In the lab, unstrained NaInO2 (R-3m) shows a band gap of 3.9 eV (powder). NaInO2 [R-3m] (-0.8% uniaxial strain along [1-100]) was studied in PBEsol, where its calculated minimum direct energy gap equals 2.064 eV.

In the lab, unstrained CsBr (CsCl type, Pm-3m) shows a band gap of 7.3 eV (mostly low-temperature values). CsCl-type CsBr ((110) biaxial strain, ε = -1.6%) was studied in DD-r2SCANH, where its calculated minimum direct energy gap equals 7.149 eV.

Within AM05, Sc5RuPd4 [No. 123] is found to have a formation energy from the elements of -0.81 eV atom⁻¹.

BaPd2Si2 [No. 129] was studied in PBEsol (remark: without LO-TO splitting), where its highest-frequency Γ mode without LO–TO splitting equals 279 cm^-1.

MgCu2-type ScAl2 was studied in HSE06, where its average DOS within approximately ±0.2 eV of the Fermi level equals 0.469 states/eV per atom.

C6N6O3 [No. 4] (under 2 GPa pressure) was studied in r2SCAN+D4, where its effective mass of electrons equals 2.21 m_e.

NaGaP [No. 12] was studied in r²SCAN, where its harmonic average of the effective mass of holes over crystal directions equals 0.596 m_e.

Ca2TiBiSe6 [No. 148] was studied in r²SCAN, where its volume equals 27.3 Å³/atom.

TiAg2Pt [No. 123] was studied in r²SCAN (remark: doubtful: it includes the strain energy of another functional's geometry), where its formation energy from the elements equals -0.17 eV atom⁻¹.

Li4CdN2 [No. 12] was studied in MN15-L, where its lowest photon energy hν with α ≥ 10 μm⁻¹ equals 2.171 eV, its optical reflectance for 589 nm light equals 29.35 %, its n at 589 nm equals 3.313, its imaginary refractive index (589 nm) equals 0.395, its n at 193 nm equals 1.369 and its imaginary refractive index (193 nm) equals 1.136.

Within PBEsol, Sc2Rh4ZnIn [No. 166] is found to have a formation energy from the elements of -0.79 eV atom⁻¹.

Within TPSSh, Rb2Al2Se3S [No. 6] is found to have a calculated minimum direct energy gap of 3.999 eV and a median optical transition energy E_med of 7.503 eV.

Within PBEsol, ZnMnAsO [No. 129] (90° spin spiral) is found to have a mean NN distance of 2.249 Å.

MnFe11Ir4 [Pm-3m] was studied in PBEsol+DMFT, where its largest screened d-shell local moment in the paramagnetic phase equals 3.304 Bohr magnetons and its maximum short-time (τ = 0) d-shell moment equals 3.541 Bohr magnetons.

CaLaIrCo [Amm2] was studied in vdW-DF-cx, where its net magnetic moment μ equals 0.16 μB/atom.

Within r²SCAN, ordered Ta0.25Nb0.75Ni2 [No. 156] is found to have a volume of 12.7 Å³/atom.

Sc2NiAl3 [No. 166] was studied in r²SCAN, where its volumetric mass density equals 3.824 g/cc, its mean NN distance equals 2.705 Å, its lattice parameter a equals 5.285 Å, its c equals 12.36 Å and its average Sc-site bond length (16 nearest neighbors) equals 3.086 Å.

Hf2ZnAl [Pmmm] was studied in HSE12, where its bulk elastic modulus equals 112 GPa.

Cr6InP [No. 200] (cell parameters taken from Cr6AlP) was studied in r²SCAN (remark: doubtful), where its mean NN distance equals 2.143 Å and its average In-site bond length (12 nearest neighbors) equals 2.564 Å.

Within r²SCAN, Sc2Y2GaP5 [No. 166] is found to have a volumetric mass density of 4.066 g/cc, a mean NN distance of 2.693 Å, a lattice parameter a of 3.845 Å, a c of 47.12 Å and an average P-site bond length (6 nearest neighbors) of 2.721 Å.

IrCo3Ni [No. 44] ((010) biaxial strain, ε = -1%) was studied in r2SCAN+SOC, where its net magnetic moment μ equals 0.00 μB/atom.

Within PBEsol, BaBF5 [No. 31] (+1.5% biaxial (001) strain at constant perpendicular cell length) is found to have a calculated minimum direct energy gap of 7.626 eV.

CuAgAl2S3Te [No. 1] (ordered P1 structure with 50% unlike-atom pairs) was studied in PET-OMat-S (machine-learned potential), where its volume equals 22.6 Å³/atom.

Cs2K3AuO2Te [No. 115] was studied in SevenNet-0 (machine-learned potential), where its bulk elastic modulus equals 17 GPa.

V5Al4 [No. 139] ((110) biaxial strain, ε = +0.5%) was studied in PBEsol, where its average DOS within approximately ±0.2 eV of the Fermi level equals 0.590 states/eV per atom, its elastic strain energy equals 0.535 meV per atom and its ⟨σ_∥⟩ (tension positive) equals 1.308 GPa.

TaO2 [No. 88] was studied in mBEEF, where its harmonic average of the effective mass of holes over crystal directions equals 2.345 m_e.

Within MS2, HfTi3MoC5 [R3m] is found to have an average DOS within approximately ±0.2 eV of the Fermi level of 0.238 states/eV per atom.

Within r2SCAN+rVV10+SOC, Si5H10N2Te2 [No. 15] (under 6 GPa pressure) is found to have a volume of 11.8 Å³/atom.

Mn2SnPb3 [Fmm2] (-1.2% biaxial strain in the (001) plane) was studied in r²SCAN, where its calculated bandgap energy equals 0.00 eV.

Within MACE-MPA-0 (machine-learned potential), Li3AuS2 [No. 155] is found to have a formation energy from the elements of -0.84 eV atom⁻¹.

Within rev-vdW-DF2, TlGaSSe [No. 186] is found to have a volume of 26.2 Å³/atom.

Within HSE06, PbCdSe2 [No. 156] (under 6 GPa pressure) is found to have a volume of 29.7 Å³/atom.